In the lab, unstrained BaTiO3 (tetragonal, P4mm) shows a smallest direct gap of 3.05 eV (single crystal, 298 K, from k^2 extrapolation, optical absorption edge). Calculations on tetragonal BaTiO3 (No. 99) ((110) plane strained biaxially by -2.4%) with SOGGA yield a calculated direct band gap of 1.757 eV.